Compound	Space group	System	Method	Remark	Result
aqueous equilibrium [MoO3(OH)]⁻ + C3H4O4 ⇌ [MoO2(C3H2O4)(OH)(H2O)]⁻	-	ligand, in any protonation state: malonate	ωB97M-V/SMD//B3LYP-D4 with 12 explicit outer waters	not checked against measurements, and ωB97M-V/SMD's mean absolute error on binding constants is 1.8 log units	decadic logarithm of Keq at 25 °C 2.7; standard Gibbs free energy change for the reaction at 25 °C -15.2 kJ mol⁻¹
bare (111)-oriented gold surface	-	ordered monolayer of the alkyne C10H18 (R-C≡CH → RCC* + ½ H2, R = octyl), 3.92 molecules per nm², 2 per cell	BEEF-vdW on rev-vdW-DF2 geometries	not checked against measurements; without the herringbone reconstruction	monolayer formation energy per molecule from the uncoated substrate and the vapor (negative values favorable) 0.22 eV; work function of the bare surface 5.39 eV
amorphous Si3N4 with 4.3 NH2 and 4.3 NH per 100 Å² of surface	-	reaction N-[C4H8O]* + HfCp2Me2 → N-Hf(C5H5)2Me* + [C4H8O]Me* (HfCp2Me2 = bis(cyclopentadienyl)dimethylhafnium) at a full inhibitor layer of butanal (bound by butanal → C4H8O*; 0.9 per nm²), 1.16 nm² cell, gas at 10 Pa	transition-state theory on rev-vdW-DF2//r2SCAN+rVV10	not checked against measurements; a structure isn't fully relaxed; from a constrained structure, not a true saddle; its edge-sharing tetrahedra may be unusually reactive; one patch of a glass that a learned potential made; the final products' energy is unknown; the slab has a lower form; with estimated vibrations	log10 of the net turnover frequency in s⁻¹ at 150 °C, neglecting competing reactions -47.5; log10 of the net turnover frequency in s⁻¹ at 250 °C, neglecting competing reactions -39.0; log10 of the net turnover frequency in s⁻¹ at 350 °C, neglecting competing reactions -33.2
the gas-phase dissociative electron attachment e⁻ + C2H3Cl → CH2CCl⁻ + H	-	parent molecule: chloroethylene	PBE0-D3(BJ)//ωB97X-D3(BJ)	not checked against measurements	thermochemical threshold at 0 K 2.94 eV
the gas-phase dissociative ionization e⁻ + Ti(NMe2)2(OH)2 → Ti(NMe2)2(OH) + OH⁺ + 2 e⁻	-	-	r2SCAN-D4//ωB97X-D3(BJ)	not checked against measurements	thermochemical threshold at 0 K 17.89 eV
zircon-type ZrSiO4	-	Al_Si, charge -1, atom: O with 1 Al at 1.73 Å and 2 Zr at 2.04 to 2.20 Å, 1.7 Å from the defect	HSE06 ΔSCF on r2SCAN geometries	such values missed their lab check	O 1s core-level shift (CLS) referenced to the ideal bulk crystal -1.18 eV
Ti(N(CH3)2)Cp adsorbed on Al-terminated Al3Ti(110)	-	-	rev-vdW-DF2	this method missed its lab check	ΔE_form (ref. Ti(s), CH4(g), NH3(g), H2(g)) 4.75 eV
gaseous Rh(EtCp)	-	name: (ethylcyclopentadienyl)rhodium	B2GP-PLYP-D3(BJ)//ωB97X-D3(BJ)	not checked against measurements; spin-contaminated	first vertical ionization energy 6.52 eV
Cu (111), bare	-	tricarbonyl(trimethylenemethane)ruthenium adsorbed on a full inhibitor layer of benzenethiol (bound by PhSH → C6H5S* + ½ H2; 5.4 per nm²), 1.48 nm² cell	r2SCAN+rVV10	not checked against measurements	energy of molecular adsorption, with negative values meaning bound -0.39 eV
a-SiO2 with a surface OH coverage of 4.1 per nm²	-	bis(cyclopentadienyl)cobalt adsorbed on a full inhibitor layer of (dimethylamino)trimethylsilane (bound by SiMe3(NMe2) + H* → SiC3H9* + C2H7N; 2.8 per nm²), 1.45 nm² cell	transition-state theory on HSE06-D3(BJ)//r2SCAN+rVV10	not checked against measurements; one patch of a glass that a learned potential made; the slab has a lower form; with estimated vibrations	Arrhenius parameter Ea of molecular desorption at 250 °C 0.42 eV; log10 of the first-order rate constant for molecular desorption in s⁻¹ at 150 °C 11.2; log10 of the first-order rate constant for molecular desorption in s⁻¹ at 250 °C 12.2; log10 of the first-order rate constant for molecular desorption in s⁻¹ at 350 °C 12.8
gaseous SiHFClI⁺	-	doublet, cation of: chlorofluoroiodosilane	ωB97X-D3(BJ)	-	Hirshfeld atomic spin population of hydrogen 0.00; Hirshfeld atomic spin population of fluorine 0.00; Hirshfeld atomic spin population of chlorine 0.06; Hirshfeld atomic spin population of iodine 0.93
a-InGaZnO4	-	In atom (with a share of the trapped electrons; neighbours O at 2.16, 2.18, 2.43 and 2.59 Å; nearest metal Ga at 2.75 Å; 1.73 Å from the defect) at an O vacancy holding one H (charge -1; as H on metal; the missing O was bonded to 1 In, 1 Ga and 1 Zn; nearest metals Ga at 1.4 Å, In at 1.7 Å, Zn at 2.2 Å, Zn at 3.3 Å and In at 3.5 Å)	DFT (r2SCAN)	not checked against measurements; a learned potential made the glass; metals trap two of the electrons, and in HSE06 such forms are almost never as stable as charge +1; without the cell's charged background, about 0.2 eV higher per unit of positive charge; with the core hole its sign may differ	initial-state In 1s binding energy relative to the average for indium in the defect-free film 0.41 eV; initial-state chemical shift of the In 1s XPS binding energy from the same atom's defect-free value 0.26 eV
gaseous CH3CH(CH3)NCH2	-	10 Pa in 100 Pa of N2	unimolecular rate theory on r2SCAN-D4//PBE0-D3(BJ)	the same calculation in ωB97M-V missed its lab check on main-group rates; faster routes may be missing	log10 of the upper-bound overall first-order rate of one-step unimolecular decomposition in s⁻¹ at 100 °C -17.7; log10 of the upper-bound overall first-order rate of one-step unimolecular decomposition in s⁻¹ at 200 °C -9.7; log10 of the upper-bound overall first-order rate of one-step unimolecular decomposition in s⁻¹ at 300 °C -4.6; log10 of the upper-bound overall first-order rate of one-step unimolecular decomposition in s⁻¹ at 400 °C -1.2; T at which k_uni,max = 0.01 s⁻¹ (upper bound, all one-step unimolecular decomposition channels) 370 °C
Ru (0001), bare	-	tetrakis(dimethylamido)hafnium adsorbed on a full inhibitor layer of 3-hexyne (bound by hexyne → C6H9* + ½ H2; 3.2 per nm²), 1.57 nm² cell	transition-state theory on rev-vdW-DF2//r2SCAN+rVV10	not checked against measurements; with estimated vibrations	Arrhenius parameter Ea of molecular desorption at 250 °C 0.63 eV; log10 of the first-order rate constant for molecular desorption in s⁻¹ at 150 °C 11.5; log10 of the first-order rate constant for molecular desorption in s⁻¹ at 250 °C 13.0
gaseous SiHFCl2	-	name: dichlorofluorosilane	B2GP-PLYP-D3(BJ)//ωB97X-D3(BJ)	-	first vertical ionization energy 12.16 eV; first adiabatic ionization energy 11.54 eV; EA_ad 0.23 eV
rock-salt-structured MgO with Mg-site Be substitution (2 in 16 f.u.)	-	one quasi-random cell, (111) film clamped to the lattice of VN, space group P1, pseudocubic axes a ≤ b ≤ c	DFT (LDA)	not checked against measurements; includes local shifts around the defects	avg. Mg polar shift ∥ a 0.006 angstrom; average Mg polar off-centering along b 0.022 angstrom; average c-axis polar displacement of magnesium atoms 0.021 angstrom; ionic polarisation using formal charges 16.1 μC/cm2
niobium cluster (n = 5) on a bare TiN(100) substrate	-	unreacted with the surface	r2SCAN+rVV10	this method missed its lab check	energy of the heaped or upright form less the flat-lying form 0.28 eV
[InCl6]³⁻ in aqueous solution	-	octahedral, singlet	B3LYP-D4/C-PCM with no outer waters	-	maximum harmonic frequency ω_max 233 1/cm
Bi(OH)(H2O)5²⁺ (aq)	-	pentagonal pyramidal, singlet	ωB97M-V/SMD//B3LYP-D4 with no outer waters	-	IAO-derived charge on the bismuth atom 1.82 e; average intrinsic atomic orbital (IAO) charge per coordinated water molecule 0.14 e; IAO fragment charge of the hydroxido ligand -0.52 e; most positive H atomic charge (IAO) 0.435 e
CH2CCHC* on Ni/Si-terminated NiSi(111)	-	-	RPBE//rev-vdW-DF2	the same calculation in rev-vdW-DF2 missed its lab check	energy of formation from CH4(g) and H2(g) 5.92 eV
insertion channel of the gas-phase SiF2 + MoOCl4 reaction leading to MoO(SiClF2)Cl3	-	-	ωB97X-D3(BJ)	-	Mo···Cl distance for the cleaved bond in the product 3.65 angstrom; Mayer bond index for the cleaved Mo-Cl bond in the product 0.05; r(Mo–Si) for the bond formed in the product 2.54 angstrom; Mo-Si Mayer BO (bond formed, product) 0.86; r(Si–Cl) for the bond formed in the product 2.02 angstrom; Si-Cl Mayer BO (bond formed, product) 1.23
gaseous Si(tBu)F2	-	name: (tert-butyl)difluorosilicon	binary-encounter-Bethe (BEB) theory on Hartree-Fock orbitals with an ωB97M-V threshold	not checked against measurements	maximum of the total ionization cross section σ_ion(E) for electron collisions 14.4 Å²; electron energy at the peak of the ionisation cross section 83 eV
Ta_2/α-Al2O3(0001) (clean surface)	-	lowest form found, unreacted with the surface	rev-vdW-DF2	the same calculation in r2SCAN+rVV10 missed its lab check	cluster binding energy per atom vs. separated adatoms on the surface (positive = bound) 0.99 eV; E_(N−1) + E1 − EN (adsorbed clusters and isolated adatom) 1.97 eV; E/atom above the bulk metal 3.52 eV; average energy per atom needed to remove all atoms of the cluster from the surface to vacuum as free atoms 4.73 eV
Pd on W's site in free-standing monolayer 2H-WS2	-	-	dielectric-dependent range-separated hybrid r2SCAN	-	stable charge state at midgap Fermi level 0.00 e; largest stable q (signed) 1 e; q_min (stable charge states) -1 e
the gas-phase dissociative ionization e⁻ + CrO2Br → CrOBr + O⁺ + 2 e⁻	-	-	CCSD(T)//ωB97X-D3(BJ)	not checked against measurements; some of this molecule's thresholds have a large triples correction; spin-contaminated	thermochemical threshold at 0 K 18.29 eV
Ge vacancy in free-standing puckered monolayer GeS	-	-	hybrid DFT (HSE06)	one charge is never the lowest in HSE06 (negative U); such values missed their lab check	(0/−1) defect level above the top of the valence band 1.75 eV; (0/−1) defect level below the bottom of the conduction band 0.71 eV; vacuum-referenced (0/-1) charge transition level -3.85 eV; (−1/−2) defect level above the top of the valence band 1.58 eV; (−1/−2) defect level below the bottom of the conduction band 0.88 eV; vacuum-referenced (-1/-2) charge transition level -4.01 eV
BN* on Al/Co-terminated CoAl(110)	-	-	rev-vdW-DF2	-	nearest-neighbour B_ads–Co_surf distance 1.92 angstrom; nearest-neighbour B_ads–Al_surf distance 2.19 angstrom; nearest-neighbour N_ads–Al_surf distance 1.99 angstrom; nearest-neighbour N_ads–Co_surf distance 2.02 angstrom; length of the B–N bond in the adsorbed state 1.38 angstrom
Al-terminated NiAl(100) with one Al atom in the surface plane replaced by Ge	-	-	BEEF-vdW on rescaled rev-vdW-DF2 geometries	the same calculation in rev-vdW-DF2 missed its lab check on pure metals; the clean slab may be magnetic	substitutional formation energy E_form (Ge supplied by solid germanium, Al removed to solid aluminum) 0.04 eV
Si3N4 on polar Al0.25Ga0.75N surfaces	-	N atom (bonded to 3 Si at 1.70 to 2.04 Å; 2.0 Å from the defect's centre; 1.8 Å into the amorphous Si3N4 from the interface at the N face (000-1) of Al0.25Ga0.75N) at a Si dangling bond (backed by three N) (charge -1; 1.0 Å into the amorphous Si3N4 from the interface at the N face (000-1) of Al0.25Ga0.75N) in a stack	PBEsol ΔSCF on HSE06 geometries	atoms' shifts narrowly missed their lab check; one small model of the interface; includes this model's interface dipole	N 1s XPS chemical shift relative to the average binding energy inside defect-free Al0.25Ga0.75N -0.73 eV; initial-state term of the N 1s XPS chemical shift, measured from the mean peak position within the Al0.25Ga0.75N layer of the defect-free model -0.99 eV; core-hole screening term in the nitrogen 1s photoemission shift from the mean line inside the Al0.25Ga0.75N before the defect is introduced 0.26 eV
dissociation step Al(N(CH3)2)3Cl(ad) → Al(N(CH3)2)3(ad) + Cl(ad) on the Al/Rh-terminated RhAl(110) slab	-	-	optB88-vdW//rev-vdW-DF2	the same calculation in rev-vdW-DF2 missed its lab check	energy barrier for the surface reaction from the adsorbed initial state 1.03 eV
Si	Fd-3m	struck Si lattice atom, bonded to 4 Si, 144-atom cell at 0 K, kicked along [1 0.31 -0.38], 56° from pointing at a bonded neighbour, on a line that passes 0.2 Å from the Si atom 4.5 Å ahead, one trajectory after a recoil of 17.2 eV	r2SCAN molecular dynamics	-	recoil atom displacement after 38.88 fs 3.03 angstrom; recoil atom displacement after 55.01 fs 3.14 angstrom; recoil atom displacement after 84.07 fs 3.30 angstrom
fluorinated m-HfO2(-111) slab with 18.3 F atoms per nm² of surface	-	surface Hf atom (bonded to 3 O and 3 F, and to N of the adsorbate; 2.2 Å below the adsorbate-free surface's top heavy atom) beside intact adsorbed aniline, coverage 0.76 per nm²	HSE06 ΔSCF on r2SCAN+rVV10 geometries	its lab check passed, but had no case like this; the surface is metastable, as it has a lower form; a bond of the surface opens; less sure, as electrons probably drifted into a level that the hole pulls down; less sure for a transition metal in a compound	Hf 4f7/2 binding energy shift relative to the substrate peak 0.66 eV